a free-standing (101) film of 6 cation layers cut from tetragonal (P42/nmc) ZrO2, indexed on a 3.6 × 3.6 × 5.2 Å cell, bare, doped with 1 Al for Zr and 1 interstitial H per 45 Å² cell, dopants in the second cation layer by one-shot HSE06 on r2SCAN+rVV10 orbitals and geometries (remark: not checked against measurements) → Al doping energy ΔE with uptake of corundum Al2O3 and H2O and release of m-ZrO2 0.817 eV per Al